First-principles data

a-ZrSiO₄, one triplet O2 molecule, at one cell's bottleneck, in a ring of 3 Zr, 2 Si and 5 O atoms, centred 1.95 Å from the nearest atom of the undisturbed glass, closest contact O to O 2.35 Å by r2SCAN+rVV10 (remark: not checked against measurements; a learned potential made the glass; bonds of the glass change; the search can miss sites where the gas takes an electron or reacts) → activation energy for permeation, from the gas phase to the top of the easiest path through the glass 1.60 eV, migration energy Em (deepest site to the peak of the lowest-barrier path across the glass) 1.57 eV, ZPE correction to the activation energy of permeation 0.06 eV
a-Y₂O₃, one Ar atom, at one cell's bottleneck, centred 1.71 Å from the nearest atom of the undisturbed glass, closest contact Ar to O 2.61 Å by r2SCAN on r2SCAN+rVV10 geometries (remark: not checked against measurements; a learned potential made the glass; bonds of the glass change; a lower path may be missing) → activation energy for permeation, from the gas phase to the top of the easiest path through the glass 4.40 eV, migration energy Em (deepest site to the peak of the lowest-barrier path across the glass) 2.82 eV
amorphous SiO2 of low density, one NO molecule, at one cell's bottleneck, centred 2.93 Å from the nearest atom of the undisturbed glass, closest contact N to O 2.95 Å by r2SCAN+rVV10 (remark: not checked against measurements; the glass is a bond-switching model; the search can miss sites where the gas takes an electron or reacts; what the saddle joins is unconfirmed; the top is approximate, as no saddle converged) → activation energy for permeation, from the gas phase to the top of the easiest path through the glass -0.20 eV, migration energy Em (deepest site to the peak of the lowest-barrier path across the glass) 0.11 eV, ZPE correction to the activation energy of permeation 0.02 eV
a-GeSe₂, one HF molecule, at one cell's bottleneck, in a ring of 10 Ge and 10 Se atoms, centred 2.55 Å from the nearest atom of the undisturbed glass, closest contact H to Se 2.11 Å by r2SCAN on r2SCAN+rVV10 geometries (remark: not checked against measurements; a learned potential made the glass) → activation energy for permeation, from the gas phase to the top of the easiest path through the glass 0.12 eV, migration energy Em (deepest site to the peak of the lowest-barrier path across the glass) 0.44 eV